- ZnSe (Pmmn), (010) surface, 18.4 Å film: DFT (r2SCAN) theoretical VBM–CBM gap 2.06 eV [observed: bulk ZnSe (phase not stated): band gap 2.8 eV (77 K)]